First-principles data

the gas-phase dissociative ionization e⁻ + BF2(OH2) → BF2 + H2O⁺ + 2 e⁻ was studied in ωB97M-V//ωB97X-D3(BJ) (remark: not checked against measurements), where its thermochemical threshold energy at 0 K equals 12.70 eV. Within r2SCAN-D4//ωB97X-D3(BJ), the gas-phase dissociative ionization e⁻ + Zn(vinyl)2 → Zn(vinyl) + C2H3⁺ + 2 e⁻ (remark: not checked against measurements) is found to have a thermochemical threshold energy at 0 K of 12.03 eV. Within r2SCAN-D4//ωB97X-D3(BJ), the dissociation of an isolated MoI3 molecule into MoI2 and I⁻ upon capture of a free electron (remark: not checked against measurements) is found to have a thermochemical threshold energy at 0 K of -0.34 eV. the dissociation of an isolated MoF3Cl molecule into MoF3 and Cl⁻ upon capture of a free electron was studied in CCSD(T)//ωB97X-D3(BJ) (remark: not checked against measurements), where its thermochemical threshold energy at 0 K equals -0.31 eV. Within PBE0-D3(BJ)//ωB97X-D3(BJ), the gas-phase ion-pair dissociation e⁻ + RuI2(CO)4 → RuI(CO)4⁺ + I⁻ + e⁻ (remark: not checked against measurements) is found to have a thermochemical threshold energy at 0 K of 6.71 eV. the gas-phase dissociative ionization e⁻ + RhMeCl → RhMe + Cl⁺ + 2 e⁻ was studied in r2SCAN-D4//ωB97X-D3(BJ) (remark: not checked against measurements; a ground state's spin is unsure), where its thermochemical threshold energy at 0 K equals 16.49 eV. Within PBE0-D3(BJ)//ωB97X-D3(BJ), the gas-phase dissociative ionization e⁻ + Sc(MeCp)2 → Sc(MeCp)⁺ + MeCp + 2 e⁻ (remark: not checked against measurements) is found to have a thermochemical threshold energy at 0 K of 9.69 eV. Within PBE0-D3(BJ)//ωB97X-D3(BJ), the gas-phase dissociative electron attachment e⁻ + SiEt2Cl2 → SiEt2Cl + Cl⁻ (remark: not checked against measurements) is found to have a thermochemical threshold energy at 0 K of 1.33 eV.